Computed values

We ran DFT-LDA on Ce2ZrO6 in No. 164 and found that its calculated smallest direct gap is 1.861 eV.

When Pt2SnGeSe2 in No. 4 (-4.5% biaxial strain parallel to (001)) is calculated with hybrid DFT (HSE06), the calculated smallest direct gap is 1.482 eV, the energy relative to the unstrained cell is 77.06 meV/atom and the mean in-plane stress, positive in tension is -14.77 GPa.